First-principles data

1. VMn<sub>2</sub>Ge (P4/mmm, #123): DFT-r2SCAN E<sub>f</sub> -0.24 eV atom⁻¹
2. Na3Ac2BiS6 (C2/m): r²SCAN+rVV10 electron effective mass along a direction 5° from [101] 0.70 m0, conduction-band effective mass normal to that direction 0.90 m0
3. GaAgBa<sub>3</sub> (C2/m, #12): DFT-r2SCAN Fermi-level DOS projected onto Ba 5d orbitals (per eV per Ba atom) 0.88, Fermi-level DOS projected onto Ag 4d orbitals (per eV per Ag atom) 0.018, Fermi-level DOS projected onto Ga 4s orbitals (per eV per Ga atom) 0.044, Fermi-level DOS projected onto Ga 4p orbitals (per eV per Ga atom) 0.49
4. C<sub>11</sub>H<sub>11</sub>NO<sub>2</sub> (P2<sub>1</sub>, #4): r²SCAN+rVV10 band gap pressure coefficient -105 meV/GPa, theoretical slope of E<sub>g</sub> versus the natural logarithm of volume 1.37 eV, theoretical hydrostatic deformation potential of the lowest direct gap (dE/d ln V) 1.48 eV, bulk modulus −V(∂P/∂V) 13.0 GPa
5. RhIn<sub>3</sub>Li<sub>3</sub>O<sub>8</sub> (R-3m, #166): DFT-r2SCAN m<sub>e</sub>* 2.60 m0
6. KMg<sub>3</sub>AlSi<sub>3</sub>O<sub>12</sub>H<sub>2</sub> (P1, #1): DFT-r2SCAN ΔE(VB1–VB2) 0.00 eV
7. Cd<sub>2</sub>K<sub>2</sub>Te<sub>2</sub>Se (C2/m, #12): r²SCAN+rVV10 shifted to the HSE06 gap long-wavelength index of refraction 2.37, ε<sub>∞</sub> 5.63, n(589 nm) 2.65, optical anisotropy Δn in the long-wavelength limit 0.112, 589 nm birefringence 0.188, photon energy at which the direct absorption coefficient reaches 1 μm⁻¹ 2.34 eV
8. Al<sub>2</sub>CaSr (Cmcm, #63): DFT-r2SCAN ρλ along the worst axis 56.2 ×10⁻¹⁶ Ω m²
9. Ba<sub>2</sub>GeSe<sub>4</sub> (P2<sub>1</sub>/m, #11): r²SCAN+rVV10 ΔE(VB1–VB2) 0.13 eV
10. Zr<sub>8</sub>Ge<sub>2</sub>C<sub>3</sub>N<sub>3</sub> (P-3m1, #164): DFT-r2SCAN unscreened plasma energy of the conduction electrons 3.63 eV, minimum unscreened plasma energy over polarizations 2.72 eV, position of the lowest plasmon resonance 15.83 eV, −Re(ε)/Im(ε) at a wavelength of 633 nm 0.21, solar absorptivity of the opaque material 40 %, daylight transmittance of a 10 nm film 24 %
11. Al<sub>2</sub>SiO (I-42d, #122): DFT-r2SCAN main component V<sub>zz</sub> of the EFG tensor at Al -3.70 ×10²¹ V/m², Al-site field-gradient asymmetry parameter 0.05, magnitude of C<sub>Q</sub>(Al) 13.1 MHz, highest zero-field quadrupole resonance frequency of the Al nuclei 3.94 MHz, main component V<sub>zz</sub> of the EFG tensor at Si -0.01 ×10²¹ V/m², main component V<sub>zz</sub> of the EFG tensor at O 3.57 ×10²¹ V/m²
12. C<sub>6</sub>H<sub>4</sub>N<sub>6</sub>O<sub>8</sub>Pb<sub>3</sub> (C2/c, #15): r²SCAN+rVV10 mean Pb Bader volume 22.9 Å³, mean C Bader volume 3.8 Å³, mean O Bader volume 15.0 Å³, mean N Bader volume 12.8 Å³, mean H Bader volume 2.2 Å³